DFT results

HSE06 gives the complex formed by a F interstitial defect and a Mn substitutional on Ga (F_i–Mn_Ga) in hexagonal gallium(III) nitride (charge +2, spin 1/2, about Cs symmetry, nucleus: Ga with 4 N at 1.92 to 2.01 Å, 3.04 Å from the atom with the most spin, mean of 2 alike) (remark: may be spin-contaminated; the isotropic part lacks core polarization) an A_iso(⁶⁹Ga) of 33.2 MHz and an axial hyperfine coupling constant b of ⁶⁹Ga (with A∥ = a + 2b) of 2.71 MHz.